SrCaV2O7 (space group C2) was studied in HSE, where its V/N equals 15.6 A^3/atom. Pt2Ge2TeSe (space group P2_1) was studied in HSE12, where its calculated band gap equals 0.67 eV. Within mBEEF, Ba2Rh2Zn (space group R-3m) is found to have a DOS near E_F (about ±0.2 eV) of 0.662 states/eV per atom. TiTaO4 (space group I-4m2) (+1.6% biaxial strain in (001), no Poisson relaxation) was studied in MACE-MPA-0 (machine-learned potential), where its total energy per atom referenced to zero strain equals 7.646 meV/atom and its average in-plane stress (σ_xx + σ_yy)/2 (tensile > 0) equals 5.827 GPa. MnCo2PtNi4 (space group P4/mmm) was studied in LDA, where its DOS near E_F (about ±0.2 eV) equals 1.650 states/eV per atom, its spin polarisation in the vicinity of the Fermi level equals -18.76 % and its largest single-site spin moment (m_max) equals 2.515 Bohr magnetons. Within r²SCAN, ordered Sn0.875Si0.125 (space group Cm) is found to have a ΔE_f of 0.08 eV per atom. Within HSE, Zn2SnGeP4 (space group P1) is found to have a calculated band gap of 1.95 eV. Zn2In2S5 (space group R3m) ((11-20) plane strained biaxially by -0.75%) was studied in HSE06+D3, where its calculated minimum vertical band gap equals 1.099 eV, its total energy per atom referenced to zero strain equals 0.914 meV/atom and its average in-plane stress (σ_xx + σ_yy)/2 (tensile > 0) equals -0.743 GPa. Experimentally, unstrained Zn2In2S5 (IIIa, R3m) has a band gap of 2.65 eV (77 K, direct, E perpendicular to c, reflection). Within PBEsol+SOC, CsCuF6 (space group R-3) (+1.5% biaxial strain in (10-10), no Poisson relaxation) is found to have a calculated minimum vertical band gap of 0.939 eV. Within PET-OMat-S (machine-learned potential), Hg5ZnS3Se3 (space group P3m1) is found to have a modulus of rigidity (Hill average) of 16.57 GPa, an E_Hill of 44.48 GPa, an elastic stiffness coefficient c11 of 68.07 GPa, an elastic stiffness coefficient c12 of 37.71 GPa, an elastic stiffness coefficient c13 of 32.11 GPa and an elastic stiffness coefficient c33 of 84.23 GPa. Zn3SiGe2C3S3 (space group P31c) was studied in r²SCAN, where its ΔE_f equals -0.14 eV per atom. SrAuSeF (space group P4/nmm) was studied in LDA (remark: without LO-TO splitting), where its top zone-centre optical mode equals 289 cm-1. Within r²SCAN, Mg3STe2 (space group Imm2) is found to have a V/N of 29.5 A^3/atom. Within LDA, Cu2AuSn (space group P4/mmm) (remark: doubtful: it includes the strain energy of another functional's geometry) is found to have a ΔE_f of 0.02 eV per atom. Within PET-OMat-S (machine-learned potential), Sr2PbB3P3O15 (space group C2) (+1% uniaxial strain along [100]) is found to have a total energy per atom referenced to zero strain of 0.440 meV/atom and a stress along the uniaxial loading direction (positive for tension) of 1.153 GPa. Ti2PdNi3Al2 (space group P3m1) (uniaxial [1-100] strain of -1%) was studied in r²SCAN, where its V/N equals 13.7 A^3/atom.